Computed values

- In3Se2S (Cm), ultrathin sheet, 1-layer: PBE+D3(BJ) E_vac − E_VBM 6.1 eV
- GaAlN2 (11-20) surface (P3m1), 6.3 Å thick film: DFT-LDA E_vac − E_VBM 6.1 eV
- In5N2P3 (11-20) surface (R3m), 3.9 Å thick film: r²SCAN E_vac − E_VBM 5.6 eV
- rutile VO2 (001) surface (P42/mnm), 7.1 Å thick film: PBE+U (remark: doubtful) E_vac − E_VBM 5.7 eV
- Al2GaP2As (11-20) surface (P3m1), 5.9 Å thick film: GGA-PBE E_vac − E_VBM 5.5 eV
- Cd2Zn3S5 (11-20) surface (R3m), 5.9 Å thick film: PBEsol+D3(BJ) E_vac − E_VBM 6.2 eV
- alpha-YbH2 (110) surface, 4.4 Å thick film: GGA-PBEsol (remark: 4f levels left out) E_vac − E_VBM 4.4 eV
- SnPt2S2TeSe3, ultrathin sheet: DFT-LDA (remark: doubtful) E_vac − E_VBM 5.8 eV